1. Ni9Sb2Si in P4/mmm, tetragonal: r²SCAN ρλ figure of merit along the worst transport axis 20.9 ×10⁻¹⁶ Ω m²
2. NbV5(PO4)6 in P1: r2SCAN+U magnetic moment at the Nb site 0.03 Bohr magnetons